Calculated properties

## HfSSe (P21/m), sheet, 3 layers
PBE+D3(BJ) results
ionization potential: 5.8 eV

## HfO2 (P42/nmc), (100) surface, 3.6 Å film
HSE06@PBE results
ionization potential: 7.2 eV

## rhombohedral Sb$_2$Te$_3$ (R$\bar{3}$m, No. 166), isolated sheet, 1-layer slab
PBE+D3(BJ) results
ionization potential: 4.9 eV

## orthorhombic AlInN$_2$ (Pna2$_1$, No. 33), (100) slab, film 5.7 angstroms in thickness
DFT (LDA) results
ionization potential: 5.7 eV

## corundum-type Ga$_2$O$_3$, (0001) slab, film 9.0 angstroms in thickness
DFT-PBEsol results
ionization potential: 7.0 eV

## rhombohedral ZnHgS$_2$ (R3m, No. 160), (11$\bar{2}$0) slab, film 6.0 angstroms in thickness
DFT-PBE results
ionization potential: 5.9 eV

## monoclinic Pb$_2$P$_2$S$_7$ (C2, No. 5), (001) slab, film 21.8 angstroms in thickness
DFT-PBEsol results
ionization potential: 5.8 eV

## trigonal SrAs$_2$O$_6$ (P$\bar{3}$1m, No. 162), (11$\bar{2}$0) slab, film 9.8 angstroms in thickness
DFT-PBE results
ionization potential: 7.4 eV